{"formula": "gaseous ZrCl(OMe)", "case": "name: chloro(methoxo)zirconium", "xc": "PBE0-D3(BJ)//ωB97X-D3(BJ)", "remark": "not checked against measurements; a ground state's spin is unsure; not a one-electron transition, so may not be a spectrum's first strong band", "IP_vert [eV]": 6.81}
{"formula": "ZrHg3", "sg": "Pm-3m", "case": "r2SCAN structure", "xc": "r2SCAN + Boltzmann transport with a constant relaxation time", "remark": "this method missed its lab check on Hall coefficients for a constant mean free path; the lattice has imaginary phonons at 295 K in one or more functionals; the mean Hall coefficient's sign depends on the scattering that is assumed", "ordinary low-field Hall coefficient R_H at 295 K (negative for electrons) [×10⁻¹⁰ m³/C]": -2.62}
{"formula": "amorphous mixed oxide of indium, gallium and zinc in the atomic proportions 1:1:4", "case": "Zn atom (neighbours O at 1.95, 1.96 and 2.03 Å; H at 1.70 Å; nearest metal Zn at 2.68 Å; 1.7 Å from the defect) at interstitial H (charge -1; as H on metal; nearest metals Zn at 1.7 Å, In at 1.9 Å, Zn at 2.5 Å, In at 2.9 Å and Zn at 3.2 Å)", "xc": "r2SCAN", "remark": "such values missed their lab check; a learned potential made the glass; usually not the lowest form at this charge", "C_Q(⁶⁷Zn) [MHz]": 36.1, "asymmetry parameter η of the electric field gradient tensor": 0.28}
{"formula": "Si(100)-(2×1) with two H per dimer, one on each dimer atom", "case": "bis(ethylbenzene)molybdenum adsorbed, in-plane cell area 1.18 nm², pressure of the gas 10 Pa", "xc": "transition-state theory on rev-vdW-DF2//r2SCAN+rVV10", "remark": "not checked against measurements; a structure isn't fully relaxed; an electron probably moves on adsorption; crowded by its periodic images", "log10 of the fractional coverage of physisorbed or chemisorbed intact molecules in equilibrium with the gas at 250 °C, not counting reactions": -7.8}
{"formula": "Mo(110) (clean surface)", "case": "ordered monolayer of the phosphonic acid C12H11O3P (R-PO(OH)2 → RPO3H* + ½ H2, R = biphenyl-4-yl), molecules packed at 4.77 per nm², 2 to a cell", "xc": "rev-vdW-DF2", "avg. no. of bonds to substrate [per molecule]": 3, "mean molecule–substrate oxygen–molybdenum bond distance [Å]": 2.25}
{"formula": "GaN(10-10), with one F on each top Ga and one H on each top N", "case": "etch step *GaF + *N + HF(g) + H2O(g) → *GaF-F + *N-H + H2O(g) (HF splitting its H-F bond over GaF and N, with H2O as the proton's relay), surface area of 0.99 nm² per cell", "xc": "HSE06-D3(BJ)//r2SCAN+rVV10", "remark": "not checked against measurements", "total binding energy of the two co-adsorbed molecules before reaction (negative if bound) [eV]": -1.20, "net reaction energy including product desorption, relative to the separated reactants [eV]": 0.39, "reaction energy before product desorption, relative to the separated reactants [eV]": 1.16}
{"formula": "free-standing (001) slab of polar orthorhombic (Pca21) HfO2 with 6 cation layers", "case": "polar c axis, in-plane lattice parameters relaxed, as-cut surface areas, clean surfaces, faces labeled by the as-cut polarization", "xc": "r2SCAN+rVV10", "remark": "not checked against measurements", "parent-crystal ΔE vs. bulk monoclinic (P21/c) [meV per cation]": 44.8}
{"formula": "reaction MeCpH* → (MeCp)* + H* on Ir(211)", "case": "MeCpH: 1-methylcyclopentadiene", "xc": "RPBE//rev-vdW-DF2", "activation barrier relative to the adsorbed reactant [eV]": 0.79, "transition-state level on the energy profile, with the gas-phase reactant as zero [eV]": -1.14}
{"formula": "gas-phase reaction BH2(tBu) → BH2 + tBu", "xc": "a collision-limit estimate on CCSD(T)//PBE0-D3(BJ)", "remark": "not checked against measurements", "log10 k_∞ (s⁻¹), upper bound, 200 °C": -25.1, "log10 k_∞ (s⁻¹), upper bound, 300 °C": -17.4, "log10 k_∞ (s⁻¹), upper bound, 400 °C": -12.0}
{"formula": "Kr + In system (two neutral atoms in free space)", "case": "head-on impact, CM-frame energies, lowest electronic state obtained", "xc": "scalar-relativistic ωB97M-V", "remark": "not checked against measurements", "minimum interatomic separation R_min in a collision at 1 eV [Å]": 2.511, "minimum interatomic separation R_min in a collision at 3 eV [Å]": 2.184, "minimum interatomic separation R_min in a collision at 10 eV [Å]": 1.825, "minimum interatomic separation R_min in a collision at 30 eV [Å]": 1.510, "minimum interatomic separation R_min in a collision at 100 eV [Å]": 1.182, "minimum interatomic separation R_min in a collision at 300 eV [Å]": 0.924}
{"formula": "reaction Rh(CH3C(O)CC(CH3)O)(acac)* → Rh(acac)* + CH3C(O)CC(CH3)O* on Al/Rh-terminated RhAl(110)", "case": "acac: acetylacetonate", "xc": "r2SCAN+rVV10//rev-vdW-DF2", "remark": "the same calculation in rev-vdW-DF2 missed its lab check; the barrier may be too low, as DFT didn't follow the whole path", "activation barrier relative to the adsorbed reactant [eV]": 0.51}
{"formula": "methylated amorphous SiO2 (a model of SiOCH), with 2.8 Si-CH3 and 1.4 OH per nm²", "case": "reaction O-H* + SiMe2(tBu)(NMe2) → O-SiMe2(tBu)* + HNMe2 (SiMe2(tBu)(NMe2) = (tert-butyl)(dimethylamino)dimethylsilane), 1.45 nm² cell", "xc": "r2SCAN+rVV10", "remark": "this method missed its lab check on barriers; one patch of a glass that a learned potential made; the slab may have a lower form", "activation energy from the adsorbed state [eV]": 0.58, "saddle-point energy relative to the isolated reactants [eV]": -0.27}
{"formula": "wurtzite BeO", "case": "substitutional Zn on the Be site, charge-neutral", "xc": "HSE06", "on-site spring constant k_min of zinc in the most compliant direction [eV/Å²]": 19.0, "intermediate principal on-site spring constant k_mid of zinc [eV/Å²]": 20.1, "maximum principal value of the onsite force-constant tensor Φ_ii of the zinc atom [eV/Å²]": 20.1}
{"formula": "low-density amorphous InGaZnO4 (4.75 g/cm³) containing one interstitial O2 molecule", "case": "void-adjacent site where it sits as triplet O2 in charge state 0, neither O bonded to a metal, E_F at the CBM, relative to O2 gas", "xc": "HSE06", "remark": "a learned potential made the glass; not checked against measurements, and a related check on crystals missed; without dispersion; one site in one model", "formation energy of the defect in the 0 charge state [eV]": -0.02, "formation energy of the defect in the -1 charge state [eV]": -0.02, "formation energy of the defect in the -2 charge state [eV]": 0.18}
{"formula": "product complex of the gas-phase protolysis Ir(acac)(cod) + CH3OH → Ir(CH3O)(cod) + Hacac", "case": "singlet; Hacac: acetylacetone (enol), acac: acetylacetonate, cod: 1,5-cyclooctadiene", "xc": "PW6B95-D3(BJ)//ωB97X-D3(BJ)", "remark": "not checked against measurements", "relative enthalpy at 298 K (vs. separated reactants) [kJ mol⁻¹]": 61.6}
{"formula": "amorphous mixed oxide of indium, gallium and zinc in the atomic proportions 5:1:3", "case": "O atom (bonded to 1 Ga and 2 Zn; 3.69 Å from the defect) at interstitial H (charge +1; as a hydroxyl; nearest metals Zn at 2.4 Å, In at 2.5 Å, In at 2.8 Å, In at 3.0 Å and In at 3.1 Å)", "xc": "HSE06 on r2SCAN geometries", "remark": "such values missed their lab check; a learned potential made the glass", "¹⁷O NMR quadrupolar coupling parameter C_Q [MHz]": 5.04}